## wurtzite AlN, carbon-for-aluminum substitution, charge 0, spin 1/2, about Cs symmetry, nucleus: Al with 4 N at 1.87 to 1.94 Å, 2.76 Å from the atom with the most spin, mean of 2 alike
HSE06 results
remark: the isotropic part lacks core polarization
smallest-magnitude principal value of the ²⁷Al hyperfine tensor: 14.4 MHz
intermediate-magnitude principal value of the ²⁷Al hyperfine tensor: 15.2 MHz
largest-magnitude principal value of the ²⁷Al hyperfine tensor: 19.5 MHz

## alpha-Al2O3 (R-3c), nitrogen-for-oxygen substitution, charge +2, spin 1/2, about C1 symmetry, nucleus: Al with 5 O at 1.85 to 1.99 Å and 1 N at 1.96 Å, 1.96 Å from the atom with the most spin
HSE06 results
remark: the isotropic part lacks core polarization
smallest-magnitude principal value of the ²⁷Al hyperfine tensor: -18.9 MHz
intermediate-magnitude principal value of the ²⁷Al hyperfine tensor: -20.4 MHz
largest-magnitude principal value of the ²⁷Al hyperfine tensor: -20.6 MHz